Simulation summary

PBEsol on HSE06 geometries run on wurtzite GaN, gallium vacancy complexed with fluorine at an interstitial site (V(Ga)–Fᵢ), charge -1, spin 1/2, about C1 symmetry, nucleus: Ga with 4 N at 1.94 to 1.95 Å, 4.69 Å from the atom with the most spin (remark: rough, as it's sensitive to the k-mesh; the isotropic part lacks core polarization) finished: isotropic hyperfine parameter a(⁶⁹Ga) = 12.2 MHz, Ga-69 dipolar hyperfine constant A_dip (A∥ = A_iso + 2A_dip) = 1.98 MHz
DD-PBE0 on HSE06 geometries run on β-Ga2O3 [C2/m], Ge on Ga's site next to a vacancy of Ga, charge -1, spin 1/2, on the Ga site with 4 O at a mean 1.84 Å and the Ga site with 4 O at a mean 1.84 Å, about Cs symmetry, nucleus: Ga with 4 O at 1.83 to 1.87 Å, 4.14 Å from the atom with the most spin, mean of 2 alike (remark: this charge is never the stable one; the isotropic part lacks core polarization) finished: isotropic hyperfine parameter a(⁶⁹Ga) = -5.04 MHz, Ga-69 dipolar hyperfine constant A_dip (A∥ = A_iso + 2A_dip) = 0.70 MHz